Computed values

| formula | functional | remark | E$_{segr}$ vs the solute in its ground-state site in bulk Rh (<0 = bound) [eV] |
|---|---|---|---|
| P transport along the Σ7 symmetric tilt grain boundary of fcc Rh (boundary plane (321), tilt axis [-111]) | DFT (PBEsol) | the same calculation in r2SCAN missed its lab check | -1.65 |